Simulation summary

compound & case & functional & remark & stable charge q for E$_{V}$ ≤ E$_{F}$ ≤ E$_{C}$ of Si [e] \\
\hline
near-interface O vacancy in interface model 3 of SiO$_{2}$ on Si(001) & d$_{int}$ = 0.3 Å (in Si, from interface #1) & r²SCAN & one site in one model; shallow levels aren't counted & 0.00 \\